Calculated properties

## hydroxylated (-111) surface of monoclinic HfO2, with 2.3 terminal and 2.3 bridging OH per nm², after 4.6 OH per nm² have been exchanged for Cl, one impact of a neutral 25 eV Ar atom, incident along the normal, on a line that passes 0.71 Å from Cl 1.5 Å above the top and 0.86 Å from Hf 0.8 Å below the top, slab at 0 K
r2SCAN molecular dynamics results
remark: not checked against measurements; an atom too slow to escape was removed all the same; one trajectory, not a mean
number of unrestored bonds in the slab between the remaining atoms, after relaxing: 0.00

## non-crystalline SiO2 with Si-CH3 groups at 4.1 per nm², one impact of a neutral 25 eV Kr atom, incident along the normal, on a line that passes 0.98 Å from H 1.2 Å above the top and 1.54 Å from H 1.4 Å above the top, slab at 0 K
r2SCAN molecular dynamics results
remark: not checked against measurements; a longer run might end differently; one trajectory, not a mean; a learned potential made the glass
number of target bonds broken and not re-formed: 0.00

## bare TiN(100), one impact of a neutral 15 eV Ar atom, incident along the normal, aimed at a point 0.1 Å from the middle of the widest gap between the top atoms, on a line that passes 1.40 Å from N at the top and 1.58 Å from N at the top, slab at 0 K
r2SCAN molecular dynamics results
remark: not checked against measurements; one trajectory, not a mean
number of target bonds broken and not re-formed: 0.00